DFT results

Formula  System  Functional  Remark  Average length of the stretching bonds [angstrom]
α-cristobalite SiO2(101) with 4.9 single silanols per nm²  band of the Si-O stretch of OH bonded to Si (mixed with the bend of OH bonded to Si; the lower in wavenumber of 2 such; 2 modes per cell) at the reacting site after the step O-SiH2I* + H2O → O-SiH2(OH)* + HI (earlier: SiH2I2 binds at O-H and loses I as HI), 1.6 nm² cell  DFT (PBEsol)  the product may have lower forms  1.651